DFT results

- bare Rh(111), surface Rh atom (bonded to 9 Rh, and to C of the adsorbate; 0.1 Å above the adsorbate-free surface's top heavy atom; one of 5 alike) beside intact adsorbed dicobalt hexacarbonyl tert-butylacetylene, coverage 1.01 per nm²: r²SCAN+rVV10 (remark: partly dissociated, with a bond stretched by over 18%; at best metastable, as a reacted form is lower) minimum Rh–Rh bond length 2.64 Å, Rh-Rh bond length (max) 2.78 Å, Rh(surface)-C(adsorbate) bond distance 1.95 Å